We ran r2SCAN+rVV10 on the reaction O-H* + O-SiH3* → (O)2SiH2* + H2 (later ligand exchange; following O-H* + SiH3(NiPr2) → O-SiH3* + HNiPr2; the grafted Si is bonded to one O of the surface) on α-cristobalite SiO2(101) with 4.9 single silanols per nm² (1.63 nm² cell) (remark: this method missed its lab check on barriers) and found that its activation energy E_a is 1.64 eV and its reverse energy barrier from the product state before desorption is 2.34 eV.